First-principles data

[GGA-PBEsol] GeTe (R3m), polar rhombohedral structure, in compression along [2-1-10], other stresses relaxed (remark: past the first instability in r2SCAN): true compressive stress at 14% compression = 11.0 GPa, true compressive stress at 14.8% compression = 11.8 GPa, true compressive stress at 15% compression = 11.8 GPa, true compressive stress at 15.2% compression = 11.6 GPa, true compressive stress at 15.5% compression = 10.5 GPa, true compressive stress at 16% compression = 9.54 GPa
[GGA-PBEsol] TiAl (P4/mmm), L10 structure, in compression along [110], other stresses relaxed (remark: past the first instability in r2SCAN): true compressive stress at 26% compression = 115.3 GPa, true compressive stress at 28% compression = 141.6 GPa, true compressive stress at 30% compression = 173.0 GPa